crystal; symmetry; system; method; remark; phonon-scattering resonance frequency f_res [THz]
diamond cubic Si; Fd-3m; Ta on Si's site, charge -1, 2 unpaired electrons; r²SCAN + T-matrix; "not checked against measurements; leaves out scattering by the defect's spin or reorientation"; 2.1
zinc-blende SiC; -; point defect Zn(C), q = +1, 3 unpaired spins; r²SCAN + T-matrix; "not checked against measurements; the defect's scattering is probably a little low; a weak resonance can come from the cell's size; leaves out scattering by the defect's spin or reorientation"; 4.2
rutile SnO₂; -; point defect Ta(Sn), q = +1; PBEsol (partly with r²SCAN force constants) + T-matrix; "not checked against measurements; the defect's scattering is probably a little low; a weak resonance can come from the cell's size"; 2.2
zinc-blende GaAs; F-43m; Cl on As's site, neutral, Cl relaxed off the site; HSE06 (partly with r²SCAN force constants) + T-matrix; "not checked against measurements; rough, as an atom is too loosely held to be harmonic"; 0.96